First-principles data

We ran HSE06 on r2SCAN geometries on a Zn atom (bonded to 4 O; 3.27 Å from the defect) at interstitial H (charge -1; as H on metal; nearest metals Zn at 1.6 Å, Zn at 1.8 Å, Zn at 3.3 Å, Ga at 3.4 Å and Ga at 3.7 Å) in low-density amorphous InGaZnO4 (5.24 g/cm³) (remark: such values missed their lab check; a learned potential made the glass; usually not the lowest form at this charge) and found that its ⁶⁷Zn quadrupolar coupling constant C_Q is 32.5 MHz.